Computed values

According to PBEsol, a neutral cobalt vacancy (V(Co)) in TaMoCo4 (F-43m) (24-atom cell) (remark: doubtful: the result may have an error that comes from the set-up or the analysis) has a mean outward shift of the defect site's first shell of neighbours of -0.084 Å.
According to rSCAN, a neutral H vacancy in TiH (Fm-3m) (54-atom cell, H-rich) (remark: doubtful: it includes the strain energy of another functional's geometry) has a defect formation energy of 0.80 eV.
According to PBE+D3(BJ), a sheet of Sn5GeSi6P12 (remark: doubtful: it includes the strain energy of another functional's geometry) has an energy of mixing from GeSiP2 and SnSiP2 as such sheets of 2.799 meV/atom.
According to PBE0@PBE, the (100) surface of InGa2As3 (Imm2) (6.1 Å film) has a theoretical band gap of 1.51 eV.
At the PBEsol level, the (11-20) surface of TaNbN2 (P-6m2) (8.9 Å film) shows a work function of 4.06 eV.
According to RPBE, Ta2CN (Pmma) has a density of states within about 0.4 eV of the Fermi level of 0.433 states/eV per atom.
According to PET-MAD-S 1.6 (machine-learned potential), the (10-10) surface of WZ indium arsenide (14.9 Å film) has a surface energy of 0.50 J/m2. As measured, InAs (F-43m) has a surface energy of 0.43 J/m² (single crystal, (110) face, indentation).
At the RPBE level, the (010) surface of TiMo (Cmmm) (21.0 Å film) (remark: doubtful: it includes the strain energy of another functional's geometry) shows a surface energy of 2.01 J/m2.
At the r2SCAN+SOC level, Th4CdCu (I422) shows a density of states within about 0.4 eV of the Fermi level of 1.092 states/eV per atom.
At the LDA level, an atomically thin sheet of VSn2SSe5 (Cm) (2 layers) shows a density of states within about 0.2 eV of the Fermi level of 0.298 states/eV per atom.
According to PBE+D3(BJ), bismuth replacing selenium (Bi(Se)) (site 3 of 3) in Pt3SSe3Te2 (P3m1) (1 in 12) has a density of states within about 0.4 eV of the Fermi level of 0.342 states/eV per atom.
At the PBE level, the (001) surface of diamond cubic Si (Fd-3m) (5.5 Å film, hydrogen-capped) shows an electron affinity of 3.38 eV.
According to revPBE, the (111) surface of face-centered cubic gold (9.4 Å film) has a density of states within about 0.2 eV of the Fermi level of 0.315 states/eV per atom.
At the PBEsol level, the (100) surface of SiGe (I-4m2) (7.8 Å film, hydrogen-capped) shows an electron affinity of 3.51 eV.
At the PBE level, YScN2 (P3m1) shows a lattice constant a of 3.337 Å and a lattice constant c of 16.33 Å.
At the PBE level, the (100) surface of Ti2AlAs (Imm2) (5.1 Å film) shows a density of states within about 0.2 eV of the Fermi level of 1.047 states/eV per atom.
At the PBEsol level, neutral molybdenum on the selenium site (Mo(Se)) in a sheet of MoSSe (36-atom cell) (remark: doubtful) shows an electron affinity of 5.09 eV.
At the LDA level, the (010) surface of Ta2O5 (Pmmn) (13.0 Å film) (remark: doubtful: it includes the strain energy of another functional's geometry) shows a surface energy of 1.02 J/m2.
At the LDA level, the (110) surface of zincblende aluminum phosphide (F-43m) (5.8 Å film) shows a surface energy of 1.15 J/m2.
According to PBE0@PBE, a sheet of orthorhombic Sb2Se3 (Pnma) (1 layer) has an electron affinity of 3.88 eV. As measured, Sb2Se3 (Pnma) has an electron affinity of 4.15 eV.
According to HSE06, Na3OCl (Pm-3m) has a theoretical widest gap near the Fermi level of 3.635 eV and a theoretical gap between filled and empty levels of 3.635 eV.
At the PBE level, neutral palladium on the iridium site (Pd(Ir)) in IrPdGe (P4/nmm) (24-atom cell) shows a density of states within about 0.4 eV of the Fermi level of 0.584 states/eV per atom.
At the r2SCAN+rVV10 level, the (0001) surface of ilmenite-type lithium niobate (R-3) (14.2 Å film) shows an ionization energy of 6.99 eV.
At the r2SCAN level, YAgMg (P-62m) shows an energy of formation of -0.12 eV/atom.